Computed values

compound & space group & system & method & remark & E$_f$ − E$_f$,min for Pd sites, Cu-rich limit bounded by zero native defect formation energy [eV] & E$_f$ − E$_f$,min for Pd sites, Al-rich limit bounded by zero native defect formation energy [eV] & formation energy relative to the most stable Pd site, at the midpoint of the chemical potential range [eV] \\
\hline
CuAl2 & I4/mcm & Pd on Al's site & GGA-PBEsol & not checked against measurements & 0.04 & 1.37 & 0.71 \\